Calculated properties

r²SCAN on r²SCAN+rVV10 geometries run on bare Ge(100), with buckled dimers (p(2×2)), surface Ge atom (bonded to 3 Ge, and to Hf of the adsorbate; 0.2 Å below the adsorbate-free surface's top heavy atom; one of 2 alike) beside intact adsorbed Hf(NMe2)4, coverage 0.78 per nm² finished: Bader atomic charge q(Ge) in the electronic ground state = -0.22 e, final-state partial charge on Ge from Bader analysis, including the charge of the core hole = -0.46 e
PBE0-D3(BJ)//ωB97X-D3(BJ) run on the gas-phase ion-pair formation e⁻ + NbPhF4 → NbPhF3⁺ + F⁻ + e⁻ (remark: not checked against measurements) finished: thermochemical onset at 0 K = 9.04 eV
rev-vdW-DF2//r²SCAN+rVV10 run on amorphous SiO2 surface with 4.1 fluorine atoms per square nanometer, etch step (*O)SiF3 + NF3(g) → *ONF2 + SiF4(g) (NF3 breaking the last Si-O back bond; once the site has reacted with 1 HF), scission of the 1.61 Å bond at the Si with starting bonds Si-F 1.56, 1.57, 1.57 Å and Si-O 1.61 Å, in-plane cell area 1.45 nm² (remark: not checked against measurements; a better way to the gas may need less; one patch of a glass that a learned potential made; one site of one small amorphous model; the surface is metastable, as it has a lower form) finished: desorption energy of the gas-phase product = 0.23 eV
r²SCAN run on elemental silicon (Si), nearest-neighbor Ga(Si)–Mn(i) pair, M_tot = 5 μ_B at q = +1, M_tot = 4 μ_B at q = 0 (remark: the carrier changes its orbital on the way; from an extrapolated curve; such barriers missed their lab check, and real ones can be far lower) finished: classical barrier for electron capture at charge state +1 (configuration-coordinate diagram) = 0.26 eV
HSE06-D3//r²SCAN+rVV10 run on acetylacetone (enol) adsorbed on hydroxylated monoclinic ZrO2(001), with 7.5 bridging OH per nm², coverage 0.93 per nm², reacted: split into C5H7O2 (on Zr) and H (on O), 1 O-H bond opened (remark: not checked against measurements; other products may be lower) finished: ΔE_ads, reactive, from the gas phase (exothermic < 0) = -1.35 eV
RPBE on r²SCAN+rVV10 geometries run on a shorted capacitor of polar (Pca21) HfO2 (001) between Ti-ended TiN(111) electrodes, 8 cation planes thick, rock-salt TiN strained to fit the film, abrupt single-domain model, polarization counted from cubic fluorite, with 1/2 O removed and 1/2 N added for each outermost cation at its top interface, polarized away from the top interface (remark: the same calculation in HSE06 missed its lab check) finished: electron barrier height for polarization directed away from the interface = 1.46 eV, n-type SBH (polarization into the interface) = 1.20 eV, p-type SBH (polarization away from the interface) = 3.10 eV, hole Schottky barrier height with polarization pointing toward the interface = 3.36 eV
ωB97M-V//ωB97X-D3(BJ) run on reaction of Hf(CH3O)2Cl2 with CH3OH to form Hf(CH3O)3Cl and HCl in the gas phase (remark: this method missed its lab check on transition metals' reaction enthalpies) finished: H(products) − H(reactants) at 298 K = 23.3 kJ mol⁻¹, ΔG of reaction at 100 °C and 1 bar = 28.5 kJ mol⁻¹, ΔG of reaction at 200 °C and 1 bar = 30.7 kJ mol⁻¹, ΔG of reaction at 300 °C and 1 bar = 32.9 kJ mol⁻¹, ΔG of reaction at 400 °C and 1 bar = 35.1 kJ mol⁻¹
r²SCAN run on amorphous indium gallium zinc oxide with an atomic ratio of In:Ga:Zn = 1:4:1, Ga atom (bonded to 4 O at 1.83 to 1.87 Å) (the higher in coupling of 2 such), defect-free, melt-quenched sample 8 (remark: such values missed their lab check; a learned potential made the glass) finished: C_Q (e²qQ/h) of ⁷¹Ga = 16.6 MHz, EFG tensor asymmetry = 0.68
PBEsol on HSE06 geometries run on zinc-blende boron nitride, nearest-neighbor H(i)–H(i) pair, charge +1, spin 1/2, about C3v symmetry, nucleus: N with 4 B at 1.51 to 1.57 Å, 3.07 Å from the atom with the most spin, mean of 3 alike (remark: this charge is never the stable one) finished: ¹⁴N isotropic hyperfine coupling constant = 7.30 MHz, ¹⁴N anisotropic hyperfine constant b (A∥ = a + 2b) = 0.81 MHz, Voronoi atomic spin population ρ = 0.013 electrons
r²SCAN run on amorphous HfO2 film with TaN(001) top and bottom electrodes and 4.8 × 10¹⁴ cm⁻² of extra oxygen, Ta atom (bonded to 1 H at 1.78 Å, 2 O at 2.03 to 2.10 Å and 5 N at 2.25 to 2.44 Å; bonded to the added H; 0.5 Å outside the electrode's outer plane) at interstitial H (1.8 Å into the amorphous HfO2 from the electrode's outer plane) in a stack (remark: one small model of the interface; the stack has a lower, rebuilt form) finished: net atomic charge of Ta from Bader analysis of the ground state = 2.49 e
ωB97M-V/SMD//B3LYP-D4 run on the first transition state in the aqueous cleavage of the Si-Ge bond of Si(GeH3)(OH)2-GeH3 (a cluster model of SiGe) by HF2⁻, 1 further explicit water, etchant at 1 mol/L, associative path; at this point: Si-F forms finished: bond order (Wiberg) of the Si–Ge linkage to the departing fragment = 0.90, IAO charge on the central Si atom = 1.19 e, IAO partial charge of the leaving germanium atom = 0.14 e, Wiberg bond index of the forming Si–F bond = 0.17
GGA-PBEsol run on OH-terminated α-Al2O3(0001) with 15.3 bridging OH nm⁻², band of the bend of OH bonded to two Al (one mode per cell) at the reacting site after the step O-MoCl4* + H2O → O-MoCl3(OH)* + HCl (earlier: MoCl5 binds at O-H and loses Cl as HCl), supercell cross-section 1.4 nm² (remark: such values missed their lab check in r2SCAN+rVV10; the product may have lower forms) finished: harmonic frequency = 811 cm^-1
HISS run on O-site F in amorphous In-Ga mixed oxide ([In]:[Ga] = 3:1), O site, d(O–In) = 2.15, 2.16, 2.17, 2.21 Å in the pristine structure (remark: a learned potential made the glass; not checked against measurements; one site in one model) finished: Fermi level, counted upwards from the conduction band minimum, at which the ion takes two electrons and parts into a neutral O vacancy and a distant ion (charge +1) = 0.66 eV
PBEsol on r²SCAN geometries run on tungsten(IV) sulfide (WS2), recoiling W atom, 2H stacking, PKA with 6 bonded S, 150-atom cell, 0 K, lattice from r2SCAN+rVV10, launched along [-1 0.73 0.27 -0.02] (55° from a bonded neighbour), path 0.8 Å from the W atom 3.1 Å in front, one trajectory with 51.4 eV recoil energy (remark: not checked against measurements) finished: highest potential energy of any trajectory frame, referenced to the ideal crystal = 37.00 eV
GGA-PBEsol run on H diffusion along the Σ5 (001) twist grain boundary in bcc Mo (remark: the same calculation in r2SCAN missed its lab check) finished: H interstitial migration barrier along [310] = 0.42 eV, H interstitial migration barrier along [-130] = 0.42 eV
r²SCAN on HSE06 geometries run on HfO2 (Pca21), Mg on Hf's site next to Si on Hf's site, charge -1, spin 1/2, about C1 symmetry, nucleus: Mg with 6 O at 2.03 to 2.40 Å, part of the defect, 2.84 Å from the atom with the most spin (remark: this charge is never the stable one; the electron may be partly the host's own) finished: ²⁵Mg NQCC = -6.10 MHz, Voronoi atomic spin population ρ = 0.000 electrons